Computed values

| crystal | space group | system | theory | remark | typical nearest-neighbor distance d(Sb–Sb) [Å] | typical separation of Sb from its nearest Cu neighbour [Å] | typical nearest-neighbor distance d(Cu–Cu) [Å] |
|---|---|---|---|---|---|---|---|
| copper | Fm3̄m | random substitution of copper by antimony, concentration of 12.0 per 100 host sites | DFT (PBEsol) | the lattice partly rebuilt itself on relaxing; a cell changed shape, which a film might not allow | 3.10 | 2.57 | 2.48 |